When Al2AsP (P-4m2) is calculated with HISS, the Γ-point frequency of the computational cell's topmost phonon branch is 431.0 cm^-1.
When ordered Hf₀.₂₅Ti₀.₇₅TaGe (I4mm) is calculated with PET-OMAD-S (machine-learned potential), the Γ-point frequency of the computational cell's topmost phonon branch is 259.0 cm^-1 and the ΔH_mix relative to HfTaGe (P4/nmm) and TiTaGe (P4/nmm) is 7.946 meV per atom.
We ran PBEsol on YInCu2O4 (P-3m1) (1 + 1 superlattice) and found that its Γ-point frequency of the computational cell's topmost phonon branch is 725.1 cm^-1, its G_Hill is 34.31 GPa, its Young's modulus (Voigt–Reuss–Hill average) is 94.63 GPa, its ν_VRH is 0.379, its polycrystalline P-wave velocity is 5.549 km/s and its isotropic aggregate V_S is 2.450 km/s.
When ordered Si₀.₅Ge₀.₅O₂ (Cm) is calculated with rigid-ion Morse (force field) (remark: doubtful), the Γ-point frequency of the computational cell's topmost phonon branch is 1069 cm^-1.
We ran r2SCAN on CdHg3Te3Se (Cm) and found that its Γ-point frequency of the computational cell's topmost phonon branch is 169.5 cm^-1 and its ΔH_mix relative to CdHg₃Se₄ (I4̄2m) and CdHg₃Te₄ (I4̄2m) is 5.681 meV per atom.
When CdGeI₄ (P2/m) is calculated with LDA, the Γ-point frequency of the computational cell's topmost phonon branch is 172.9 cm^-1.
We ran PBEsol on Pb₂SrSiCl₂ (C2/m) (remark: doubtful: it relaxed to a cell whose proportions differ from the given one's by over 8%) and found that its Γ-point frequency of the computational cell's topmost phonon branch is 319.4 cm^-1 and its ΔH_mix relative to Sr₃SiCl₂ (Immm) and Pb₃SiCl₂ (Immm) is -142.7 meV per atom.
We ran PBEsol on Ca2MgO3 (P-3m1) and found that its Γ-point frequency of the computational cell's topmost phonon branch is 555.4 cm^-1.
We ran r2SCAN on Li₂SiSe₂S (Cc) and found that its Γ-point frequency of the computational cell's topmost phonon branch is 550.4 cm^-1 and its ΔH_mix relative to Li₂SiSe₃ (Cc) and Li₂SiS₃ (Cc) is -2.631 meV per atom.
We ran MACE-MPA-0 (machine-learned potential) on Sn₃Si₂Ge (Cm) and found that its Γ-point frequency of the computational cell's topmost phonon branch is 297.3 cm^-1 and its ΔH_mix relative to SnGe (Imm2) and SnSi (Imm2) is 18.22 meV per atom.
When Ga₂CuLiSe₃S (P1) is calculated with HSE06, the Γ-point frequency of the computational cell's topmost phonon branch is 384.9 cm^-1 and the ΔH_mix relative to LiCuGa₂Se₄ (I4̄) and LiCuGa₂S₄ (I4̄) is 3.578 meV per atom.
We ran r2SCAN on Cu₄InLa₃O₈ (R3̄m) and found that its Γ-point frequency of the computational cell's topmost phonon branch is 655.5 cm^-1 and its ΔH_mix relative to LaCuO₂ (R3̄m) and InCuO₂ (R3̄m) is 49.95 meV per atom.